Computed values

With LDA + Kubo-Greenwood on PBEsol geometries, we obtain for random substitution of aluminum by ruthenium in RuAl [No. 221] (6% of Al sites or 2.8 defects per 100 total sites, initial magnetic moments parallel, no phonons, isotropic average) a spin-resolved residual resistivity for spin aligned with the starting magnetization of 45 uOhm cm and a ρ0↓ (↓ = spin antiparallel to the starting moments) of 40 uOhm cm.
With PBEsol on r2SCAN geometries, we obtain for a PKA on the N sublattice of Si2N2O (sinoite lattice with c < b < a, 3-fold Si-coordinated site, cell size 200 atoms, temperature 0 K, knock-on direction ca. 3° from antiparallel to a site-to-neighbour bond, 60° off the vector to a bonded neighbour, 14° off the c axis, N atom 2.5 Å ahead with a lateral offset of 1.1 Å, one simulation with 15.7 eV transferred to the struck atom) (remark: not checked against measurements) a trajectory maximum of E_pot − E_pot(perfect crystal) of 11.66 eV.
Calculations on an O atom (bonded to 3 In and 2 Zn; to 3 In and 1 Zn without the defect; 2.79 Å from the defect) at an O vacancy holding two H (charge 0; as two H on metals; the missing O was bonded to 3 In and 1 Zn; nearest metals In at 2.1 Å, In at 2.1 Å, Zn at 2.3 Å, In at 2.5 Å and Zn at 2.9 Å) in a-In–Ga–Zn–O with cation ratio In:Ga:Zn = 3:1:1 with DFT (r2SCAN) (remark: such values missed their lab check; a learned potential made the glass) yield a C_Q (e²qQ/h) of ¹⁷O of -1.29 MHz and a quadrupole asymmetry parameter η of 0.41.
With binary-encounter-Bethe (BEB) theory on G0W0 levels//ωB97X-D3(BJ), we obtain for gaseous WCl4(OiPr)2 (name: tetrachlorodiisopropoxotungsten) (remark: not checked against measurements) a maximum total electron-impact ionization cross section of 39.7 Å² and an energy of the electron-impact ionisation cross-section maximum of 73 eV.
Calculations on Ti(CH3)Cl3 adsorbed on the C2H5-precovered Al-terminated Al3Ti(110) surface (5.7 C2H5/nm²) (1.4 nm² surface supercell) with rev-vdW-DF2 (remark: this method missed its lab check on clean surfaces; an adsorbed state may be short-lived; it binds differently on the clean surface) yield an adsorption energy penalty vs. the clean surface (positive = weaker binding) of 1.88 eV.
With r2SCAN+rVV10 on rev-vdW-DF2 geometries, we obtain for an ordered monolayer of the carboxylic acid C12H25NO2 (R-COOH → RCOO* + ½ H2, R = 11-aminoundecyl) on (111) face of bare platinum (4.28 molecules/nm², 2 per cell) (remark: this kind of calculation missed its lab check; such changes were mostly too negative) a WF shift vs. uncoated substrate of -2.72 eV.
With DD-RSH-CAM, we obtain for Sb incorporated on the Zn sublattice (Sb_Zn) in Zn4SeS3 [No. 215] (chemically ordered alloy) an emission bandwidth at 300 K for hole capture by a center of charge 0 of 0.43 eV.
Calculations on Os migration by the vacancy mechanism in ZrC [Fm-3m] (on C's site, paired with a vacancy of C) with PBEsol on r2SCAN geometries (remark: not checked against measurements; activation energies built on it missed their lab check) yield a migration barrier in all three dimensions of 1.96 eV and a highest saddle-point energy for solute jumps, relative to the most stable solute–vacancy pair of 1.96 eV.
With hybrid DFT (HSE06), we obtain for Ti incorporated on the Hf sublattice adjacent to Mg incorporated on the Hf sublattice (Ti_Hf–Mg_Hf) in monoclinic HfO2 [No. 14] (net magnetization 1 μB (q = -1), 0 μB (q = -2)) (remark: one charge is never the lowest (negative U); from an extrapolated curve; such barriers missed their lab check, and real ones can be far lower) an Eb (Marcus), electron capture, q = -1 of 2.34 eV.
Calculations on a neutral Al atom on Si's site in H-saturated Si(001)-(2×1) surface (2.36 nm² surface cell) with r2SCAN+rVV10 (remark: a state is metallic, and so sensitive to the k-mesh) yield a change in the cell's outward dipole (with Al in the second atomic layer, from the slab with Al in the ninth atomic layer) of -0.39 e Å and a change in the cell's outward dipole (with Al in the fourth atomic layer (between the dimer rows), from the slab with Al in the ninth atomic layer) of -0.31 e Å.
Calculations on (001)-oriented polar orthorhombic Hf0.5Zr0.5O2 (space group Pca2_1) between short-circuited (110)-oriented molybdenum electrodes (8 cation planes thick, ordered alloy, bcc Mo strained to fit the film, abrupt single-domain model, polarization counted from cubic fluorite, with Sc in place of all the outermost cations and 1/2 O removed for each outermost cation at its top interface, polarized away from the top interface, at the interface that the polarization points away from) with r2SCAN+rVV10 (remark: not checked against measurements) yield a number of contacts per unit area between film O and electrode Mo atoms of 11.4 per nm², a minimum distance between O in the film and Mo in the electrode of 2.06 angstrom, an average O(film)–Mo(electrode) contact distance of 2.14 angstrom, a number of contacts per unit area between film Sc and electrode Mo atoms of 20.2 per nm², a minimum distance between Sc in the film and Mo in the electrode of 3.07 angstrom and an average Sc(film)–Mo(electrode) contact distance of 3.51 angstrom.
Calculations on a vacancy on O's site in rutile GeO2 [P42/mnm] (neutral, 1e20 defects/cm³) with PBEsol (partly with r2SCAN force constants) + T-matrix and Boltzmann transport (remark: the same calculation in r2SCAN missed its lab check; a lower structure may have been missed; this charge state may not be the stable one) yield a κ_lat perpendicular to c at 300 K of 25.1 W/(m·K) and a c-axis lattice thermal conductivity κL at 300 K of 41.6 W/(m·K).
Calculations on the aqueous cleavage of the Si-N bond of SiF3-NHSiH3 (a cluster model of silicon nitride) by HF (6 further explicit waters, etchant at 1 mol/L, associative path) with PBE0-D3(BJ)/SMD//B3LYP-D4 (remark: this method missed its lab check) yield a Gibbs energy change ΔG for forming the prereaction complex from the separated reactants at 25 °C of 33.5 kJ/mol, a ΔG at 25 °C from the separated reactants to the first transition state (Si–F bond formation with hydrogen transfer) of 37.0 kJ/mol, a free energy of intermediate 1 (adduct) at 25 °C with respect to the separated reactants of -7.1 kJ/mol, a Gibbs free energy of the second transition state (H transfer) relative to the separated reactants at 25 °C of -1.1 kJ/mol, a Gibbs free energy change from the separated reactants to the second intermediate, an adduct, at 25 °C of -15.0 kJ/mol and a relative Gibbs energy of the third transition state (Si-O bond formation, 25 °C, separated reactants = 0) of 8.6 kJ/mol.
Calculations on an O atom (bonded to 1 In and 2 Ga; 2.99 Å from the defect) at interstitial H (charge -1; as H on metal; nearest metals Ga at 1.5 Å, Ga at 2.8 Å, Ga at 3.0 Å, Ga at 3.3 Å and In at 3.4 Å) in a-InGaO (In:Ga = 1:2) with LAK on r2SCAN geometries (remark: such values missed their lab check; a learned potential made the glass; usually not the lowest form at this charge) yield a C_Q (e²qQ/h) of ¹⁷O of 5.27 MHz.
Calculations on the etch step (*N)3SiF + HF(g) + NH3(g) → (*N)2SiF2 + *NH + NH3(g) (HF breaking the Si-N back bond, with NH3 as the proton's relay) on β-Si3N4(10-10) slab capped with 4.5 NH2/nm² and 4.5 NH/nm² (1.32 nm² supercell) with r2SCAN+rVV10 (remark: this method missed its lab check on barriers) yield an activation barrier relative to the adsorbed reactants of 1.19 eV, a barrier height relative to the separated reactants of -0.30 eV and an activation energy of the reverse reaction starting from the adsorbed products of 0.56 eV.
Calculations on Mn incorporated on the Sn sublattice (Mn_Sn) in cassiterite (SnO2) (charge -1, spin 2, about C2h symmetry, nucleus: Sn with 6 O at 2.01 to 2.09 Å, 3.16 Å from the atom with the most spin, mean of 2 alike) with hybrid DFT (HSE06) yield a spin density integrated over the atom's Voronoi cell of 0.004 electrons, a PAW-sphere s spin population of the atom of 0.004 electrons and a local p-channel spin population (PAW-sphere projection) of 0.002 electrons.